Relaxed structures from a DFT study of a Si vacancy near the interface of Al2O3 on 4H-SiC(0001)

They can include metastable forms and reference structures, such as a clean host or a free molecule. Learned potentials proposed many of the starting structures, and made any amorphous part.

A periodic cell (Al100C150H8O162Si149, charge +2), relaxed in HSE06:
569
Lattice="10.6706 11.0892 0 -11.5242 11.0892 0 0.2194 0.2714 24.2736" pbc="T T T"
C -3.359 11.878 0.129
C 7.738 11.877 0.128
C -0.783 3.075 0.23
C -3.795 3.738 0.22
C -4.623 6.648 0.234
C 0.425 8.201 0.21
C -5.522 9.62 0.192
C 5.575 9.618 0.182
C -1.211 14.164 0.228
C -4.222 14.827 0.215
C -7.254 15.514 0.164
C 3.844 15.518 0.187
C -5.045 17.737 0.208
C -0.002 19.29 0.21
C 0.044 0.083 0.297
C -7.679 7.509 0.287
C 3.418 7.509 0.26
C -2.431 8.903 0.262
C -8.52 10.471 0.277
C 2.577 10.471 0.272
C -0.383 11.172 0.292
C -6.361 12.599 0.326
C 4.736 12.598 0.325
C -2.857 19.994 0.258
C 2.205 2.328 0.376
C 1.279 5.227 0.366
C -1.648 5.971 0.435
C 1.778 13.416 0.377
C 0.851 16.316 0.373
C -2.076 17.06 0.437
Si 4.728 6.182 0.709
Si -2.503 2.513 0.795
Si -6.369 6.183 0.774
Si -4.214 8.393 0.799
Si 6.883 8.392 0.779
Si -5.049 11.346 0.81
Si 6.048 11.347 0.804
Si -2.928 13.6 0.792
Si -5.928 14.353 0.834
Si 0.447 1.833 0.888
Si -3.377 5.441 0.908
Si 1.692 7.008 0.853
Si -7.187 9.202 0.91
Si 3.91 9.201 0.892
Si -10.234 9.89 0.885
Si 0.863 9.892 0.881
Si -2.108 10.672 0.859
Si 8.987 10.674 0.86
Si 0.021 12.921 0.884
Si 5.17 14.351 0.851
Si -3.806 16.529 0.892
Si 1.265 18.096 0.869
Si 2.626 4.049 0.992
Si -1.194 7.691 0.992
Si -8.046 12.151 0.986
Si 3.053 12.152 0.989
Si 2.198 15.135 1.006
Si -1.619 18.782 0.987
Si -0.403 4.732 1.055
Si -0.83 15.82 1.058
C 4.726 6.219 2.634
C -2.506 2.515 2.73
C -6.37 6.218 2.713
C -4.197 8.434 2.722
C 6.892 8.425 2.716
C -5.065 11.388 2.734
C 6.032 11.375 2.728
C -2.937 13.608 2.729
C 0.485 1.802 2.787
C -3.372 5.465 2.796
C 1.75 6.962 2.776
C -7.215 9.2 2.785
C 3.885 9.188 2.781
C -10.191 9.919 2.78
C 0.907 9.919 2.776
C -2.083 10.664 2.76
C 9.01 10.659 2.764
C -8.061 12.143 2.832
C 3.04 12.132 2.836
C 0.054 12.886 2.782
C 5.167 14.349 2.758
C -5.935 14.362 2.756
C -3.812 16.557 2.795
C 1.314 18.048 2.779
C -1.652 18.789 2.845
C 2.615 4.027 2.853
C -0.384 4.736 2.889
C -1.216 7.698 2.851
C 2.179 15.104 2.855
C -0.824 15.824 2.893
Si 5.173 7.917 3.291
Si -5.537 16.099 3.323
Si -1.238 1.298 3.395
Si -2.108 4.228 3.434
Si -5.087 4.989 3.391
Si 3.064 5.765 3.35
Si -2.941 7.198 3.409
Si -5.918 7.941 3.361
Si -8.917 8.683 3.412
Si 2.175 8.69 3.402
Si -0.806 9.436 3.417
Si -3.79 10.161 3.379
Si 7.302 10.152 3.374
Si -6.761 10.904 3.415
Si 4.34 10.895 3.412
Si -9.777 11.64 3.418
Si 1.319 11.641 3.418
Si -1.666 12.388 3.394
Si -4.642 13.12 3.364
Si 6.457 13.109 3.366
Si -7.622 13.867 3.428
Si 3.478 13.867 3.437
Si -2.546 15.318 3.431
Si 2.613 16.84 3.417
Si -3.367 18.289 3.397
Si -1.232 20.524 3.416
Si 0.905 3.511 3.461
Si 0.061 6.469 3.459
Si 0.471 14.594 3.463
Si -0.374 17.561 3.461
C -1.231 1.295 5.297
C 0.951 3.539 5.34
C -2.082 4.241 5.321
C 3.292 5.81 5.325
C 0.116 6.46 5.338
C -2.925 7.208 5.302
C 5.109 7.694 5.285
C -5.919 7.942 5.271
C -8.913 8.68 5.306
C 2.176 8.689 5.297
C -0.804 9.439 5.305
C 7.271 10.111 5.279
C -3.799 10.179 5.281
C 4.33 10.839 5.303
C -6.777 10.906 5.302
C -9.769 11.641 5.307
C 1.322 11.639 5.307
C -1.673 12.399 5.297
C 6.449 13.1 5.277
C -4.674 13.174 5.278
C 3.468 13.842 5.321
C -7.631 13.855 5.311
C 0.459 14.599 5.339
C -2.583 15.354 5.321
C 5.593 16.076 5.29
C -5.697 16.266 5.305
C 2.614 16.82 5.311
C -0.378 17.558 5.337
C -3.363 18.299 5.291
C -1.231 20.523 5.304
C 4.744 6.225 5.445
Si 0.489 1.789 5.935
Si 2.683 4.033 5.928
Si -0.366 4.742 5.946
Si -3.369 5.483 5.924
Si 1.833 6.977 5.933
Si -1.21 7.706 5.925
Si -4.217 8.445 5.916
Si 6.85 8.369 5.902
Si 3.881 9.1 5.91
Si -7.199 9.173 5.92
Si 0.897 9.921 5.929
Si 8.998 10.646 5.914
Si -2.095 10.668 5.918
Si -5.08 11.416 5.911
Si 6.024 11.372 5.913
Si -8.062 12.126 5.923
Si 3.039 12.106 5.924
Si 0.04 12.872 5.937
Si -2.966 13.622 5.929
Si 8.148 13.606 5.927
Si 5.18 14.349 5.919
Si -5.967 14.415 5.909
Si 2.182 15.09 5.938
Si -0.835 15.837 5.942
Si -3.859 16.622 5.911
Si 4.322 17.313 5.924
Si 1.335 18.045 5.945
Si -1.655 18.799 5.924
Si 0.479 21.002 5.929
C 0.486 1.789 7.816
C 2.644 4.048 7.817
C -0.374 4.739 7.825
C -3.361 5.49 7.803
C 1.807 6.93 7.821
C -1.216 7.703 7.8
C -4.223 8.446 7.802
C 6.828 8.406 7.795
C 3.91 9.12 7.81
C -7.208 9.181 7.814
C 0.915 9.898 7.812
C -2.091 10.665 7.802
C 8.994 10.654 7.797
C -5.083 11.411 7.795
C 6.016 11.377 7.796
C -8.06 12.146 7.805
C 3.043 12.113 7.805
C 0.05 12.864 7.819
C -2.963 13.618 7.816
C 8.143 13.609 7.813
C -5.925 14.423 7.801
C 5.182 14.356 7.805
C 2.183 15.087 7.822
C -0.829 15.828 7.823
C -3.844 16.586 7.797
C 4.32 17.315 7.812
C 1.328 18.038 7.827
C -1.67 18.797 7.8
C 0.48 20.996 7.812
Si -0.818 3.006 8.436
Si -1.66 5.989 8.444
Si -2.516 8.936 8.435
Si 8.575 8.928 8.437
Si -0.375 11.133 8.437
Si -3.385 11.884 8.441
Si 7.709 11.882 8.439
Si -6.357 12.646 8.425
Si 4.749 12.629 8.424
Si -9.324 13.373 8.448
Si 1.765 13.359 8.446
Si -1.246 14.091 8.438
Si 3.897 15.587 8.439
Si -2.093 17.086 8.445
Si -0.801 22.223 8.43
Si 1.323 5.225 8.467
Si -4.64 6.716 8.451
Si 3.449 7.457 8.528
Si 0.483 8.18 8.451
Si -5.502 9.673 8.455
Si 5.594 9.667 8.462
Si -8.487 10.416 8.452
Si 2.608 10.4 8.455
Si -4.213 14.87 8.465
Si 6.883 14.871 8.456
Si -7.205 15.587 8.51
Si 0.896 16.314 8.46
Si -5.028 17.814 8.526
Si 3.037 18.542 8.454
Si 0.046 19.268 8.45
C -0.83 2.99 10.311
C -1.644 6.007 10.311
C -4.636 6.711 10.332
C 0.486 8.16 10.337
C -2.524 8.942 10.309
C 8.563 8.942 10.308
C -0.366 11.115 10.316
C -3.407 11.876 10.333
C 7.688 11.876 10.329
C 4.748 12.645 10.291
C -6.349 12.656 10.29
C -9.325 13.381 10.35
C -1.256 14.075 10.312
C 3.899 15.582 10.331
C -2.08 17.095 10.309
C 3.024 18.539 10.347
C 0.049 19.255 10.338
C -0.799 22.21 10.309
C 1.324 5.209 10.367
C 3.459 7.442 10.385
C -5.513 9.664 10.356
C 5.584 9.661 10.357
C -8.49 10.433 10.352
C 2.612 10.42 10.351
C 1.772 13.369 10.352
C -4.204 14.895 10.374
C 6.893 14.894 10.369
C -7.196 15.594 10.368
C 0.893 16.296 10.365
C -5.073 17.8 10.364
Si 0.47 1.767 10.894
Si -0.423 4.727 10.941
Si -2.099 10.658 10.906
Si 8.996 10.666 10.903
Si 0.049 12.851 10.899
Si -2.967 13.592 10.904
Si 8.123 13.599 10.898
Si -5.894 14.354 10.941
Si 5.194 14.362 10.92
Si 2.198 15.095 10.947
Si -0.843 15.814 10.939
Si 4.334 17.316 10.94
Si 0.478 20.972 10.949
Si 2.609 4.007 10.966
Si -3.318 5.553 11.032
Si 4.761 6.228 10.997
Si 1.735 6.918 10.985
Si -1.246 7.726 10.958
Si -4.225 8.427 10.99
Si 6.873 8.448 11.007
Si -7.221 9.172 10.954
Si 3.884 9.185 10.972
Si 0.908 9.879 10.954
Si -5.121 11.388 10.976
Si 5.976 11.396 10.977
Si -8.036 12.161 10.958
Si 3.064 12.16 10.957
Si -3.735 16.631 11.049
Si 1.323 18.014 10.966
Si -1.671 18.818 10.959
H 0.508 1.723 12.368
H 0.076 12.808 12.372
H 4.307 17.29 12.429
O -0.531 4.662 12.52
H 4.746 6.205 12.482
O -2.022 10.737 12.536
O 9.075 10.74 12.532
O -0.983 15.752 12.517
O 2.777 4.021 12.635
O 1.829 6.876 12.636
O -1.35 7.904 12.606
O -4.186 8.299 12.586
O 6.903 8.302 12.596
O -7.339 9.267 12.601
O 3.775 9.27 12.611
O 0.895 9.667 12.591
O -5.353 11.446 12.601
O 5.751 11.437 12.601
O 3.207 12.247 12.629
O -7.891 12.255 12.628
O -3.091 13.537 12.56
O 8.009 13.531 12.555
O -5.916 14.286 12.602
O 5.186 14.283 12.589
O 2.356 15.109 12.625
O 1.404 17.968 12.625
O -1.786 18.995 12.605
O 0.458 20.767 12.587
O -3.108 5.728 12.654
O -3.555 16.83 12.661
Al -6.85 10.83 13.478
Al 4.251 10.844 13.484
Al -2.994 7.432 13.552
Al -7.514 13.983 13.572
Al 3.599 14.001 13.556
Al -3.415 18.53 13.558
Al -1.73 4.094 13.672
Al 1.993 8.483 13.694
Al -0.932 9.425 13.695
Al -2.15 15.157 13.683
Al 1.577 19.575 13.676
Al -1.353 20.527 13.689
Al -1.954 12.116 13.758
Al 9.139 12.13 13.751
Al -4.616 13.446 13.759
Al 6.484 13.454 13.75
Al 2.13 16.507 13.938
Al 2.549 5.411 13.96
O -0.764 2.611 14.13
O -1.182 13.684 14.131
O -0.61 11.105 14.403
O 10.487 11.121 14.397
O -3.353 3.775 14.579
O -2.403 8.905 14.612
O -8.381 10.145 14.589
O 2.712 10.134 14.595
O -3.563 12.111 14.599
O 7.532 12.117 14.597
O -6.382 13.034 14.635
O 4.712 13.033 14.627
O -3.777 14.859 14.583
O -2.826 20.003 14.61
O 3.93 4.385 14.736
O 2.87 7.077 14.729
O 3.51 15.48 14.727
O 2.447 18.171 14.721
O 0.468 8.759 14.778
O 0.046 19.859 14.769
Al -10.001 11.058 14.878
Al 1.094 11.052 14.886
O -9.49 12.774 14.868
O 1.604 12.761 14.884
O 1.26 4.546 14.965
O 0.841 15.633 14.954
Al 0.704 2.797 15.063
O -1.327 5.214 15.056
O -5.949 10.467 15.134
O 5.145 10.474 15.138
Al 0.286 13.884 15.066
O -1.748 16.288 15.058
O -3.465 6.819 15.235
O -3.879 17.911 15.236
Al -3.143 5.137 15.725
Al -3.56 16.227 15.723
Al -4.412 11.178 15.779
Al 6.684 11.187 15.779
Al 0.137 5.486 15.99
Al -0.279 16.571 15.983
Al -7.278 9.617 16.063
Al 3.818 9.618 16.067
Al -2.947 8.38 16.22
Al -6.778 12.464 16.25
Al 4.315 12.468 16.243
Al -3.368 19.479 16.219
Al -7.08 15.478 16.424
Al 4.017 15.482 16.417
Al 2.838 7.164 16.49
Al 2.412 18.253 16.481
O -0.137 2.388 16.637
O 0.974 6.888 16.629
Al 0.373 8.616 16.609
O -10.511 10.685 16.619
O 0.581 10.679 16.625
O -0.566 13.479 16.638
O 0.547 17.979 16.618
Al -0.05 19.708 16.598
O -6.573 8.01 16.824
O 4.525 8.009 16.822
O -8.793 8.885 16.836
O 2.305 8.884 16.847
O -5.292 15.463 16.755
O 5.806 15.464 16.753
O -3.731 10.012 16.896
O 7.367 10.018 16.893
O -5.118 12.471 16.89
O 5.974 12.476 16.889
O -7.627 11.121 17.021
O 3.468 11.124 17.023
O -7.47 13.859 17.139
O 3.624 13.863 17.133
O -1.815 19.556 17.147
O -1.393 8.458 17.151
O -2.21 5.066 17.319
O 3.253 5.533 17.265
O -2.636 16.158 17.32
O 2.826 16.624 17.26
Al 0.237 0.948 17.577
O 0.346 4.701 17.641
Al -0.193 12.039 17.577
O -0.076 15.791 17.637
O -3.807 7.447 17.712
Al -4.67 14.036 17.694
Al 6.425 14.038 17.697
O -4.231 18.542 17.709
Al -1.059 3.566 17.755
Al -1.483 14.659 17.755
Al -9.177 10.439 17.856
Al 1.919 10.445 17.857
O -2.991 13.717 18.093
O 8.105 13.714 18.093
Al -5.47 7.783 18.201
Al 5.63 7.785 18.197
Al 1.879 5.165 18.414
Al -2.46 6.476 18.362
O -9.675 12.182 18.388
O 1.42 12.188 18.385
Al 1.456 16.257 18.414
Al -2.883 17.571 18.359
O -1.441 11.223 18.548
O 9.659 11.219 18.546
O 0.577 9.065 18.625
Al -8.243 13.198 18.581
Al 2.853 13.204 18.577
O 0.156 20.159 18.624
Al -3.97 10.312 18.683
Al 7.126 10.314 18.68
O -5.548 9.48 18.892
O 5.547 9.483 18.886
Al -1.203 9.067 18.974
Al -1.626 20.166 18.968
O -0.459 2.605 19.232
O 2.377 3.552 19.206
O -0.886 13.7 19.235
O 1.951 14.644 19.205
O -8.391 9.979 19.34
O 2.698 9.992 19.348
O -1.283 7.241 19.424
Al -2.374 12.548 19.402
Al 8.723 12.544 19.401
O -5.358 14.548 19.36
O 5.737 14.551 19.361
O -1.705 18.335 19.417
O -5.738 6.46 19.515
O 5.363 6.459 19.508
O -6.922 12.271 19.483
O 4.174 12.279 19.481
O -2.904 9.308 19.619
O 8.195 9.311 19.614
O -4.154 11.902 19.553
O 6.945 11.9 19.551
O 1.693 6.43 19.683
Al -6.787 10.462 19.678
Al 4.308 10.47 19.668
O 1.269 17.52 19.684
O -2.967 5.513 19.77
Al 1.778 8.419 19.835
O -3.39 16.606 19.767
Al 1.354 19.51 19.84
Al -4.624 5.118 19.948
Al -5.046 16.205 19.939
Al 1.013 2.833 20.118
Al 0.587 13.926 20.119
Al -5.6 13.133 20.449
Al 5.491 13.141 20.455
O -7.727 8.119 20.628
O 3.375 8.124 20.608
Al -1.673 6.293 20.927
Al -2.09 17.386 20.92
Al 4.424 6.885 21.044
O -0.892 9.694 20.981
O -1.316 20.786 20.98
Al -6.67 6.885 21.057
O -10.009 12.456 21.057
O 1.088 12.458 21.057
O 0.678 4.174 21.199
O -1.911 12.246 21.207
O 9.187 12.245 21.206
O 0.254 15.266 21.2
Al 1.499 5.81 21.424
Al -2.587 9.188 21.416
Al 8.515 9.194 21.41
O -6.593 10.321 21.444
O 4.506 10.325 21.435
Al 1.08 16.899 21.427
O 1.366 9.089 21.521
Al -0.374 11.353 21.502
Al 10.725 11.353 21.506
O 0.942 20.187 21.526
O 3.42 5.471 21.607
O -7.108 13.638 21.611
O 3.992 13.644 21.615
O 2.995 16.56 21.615
O -0.078 6.841 21.738
O -2.819 7.4 21.72
O -0.5 17.934 21.735
O -3.239 18.495 21.709
O -4.655 5.146 21.787
O -4.322 13.428 21.795
O 6.774 13.428 21.796
O -5.076 16.234 21.779
O -5.375 7.871 21.864
O 5.719 7.87 21.856
O -1.854 4.695 22.024
Al -8.072 9.325 22.049
Al 3.023 9.335 22.03
O -3.837 10.356 21.979
O 7.261 10.357 21.975
O -2.278 15.789 22.023
Al -8.54 12.526 22.135
Al 2.558 12.534 22.135
Al -3.271 12.028 22.382
Al 7.826 12.031 22.38
Al -3.444 3.958 22.523
Al -0.018 8.533 22.519
Al -5.354 9.59 22.497
Al 5.743 9.591 22.483
Al -3.866 15.046 22.515
Al -0.441 19.622 22.521
Al -4.215 6.783 22.575
Al -7.59 15.145 22.607
Al 3.515 15.154 22.625
Al -4.634 17.873 22.551
Al -0.262 4.213 22.738
Al -0.685 15.305 22.739
O 3.521 8.073 23.134
O -1.746 9.141 23.141
O -8.339 10.961 23.055
O 2.761 10.963 23.05
O -2.174 20.234 23.138
O 2.609 2.809 23.197
O 1.224 5.259 23.231
O -7.565 8.064 23.154
O -11.145 11.444 23.16
O -0.044 11.433 23.155
O 2.186 13.901 23.199
O 0.794 16.351 23.235
H -6.167 12.867 23.506
H 4.928 12.867 23.505
H -1.375 6.289 23.62
H -1.806 17.375 23.622
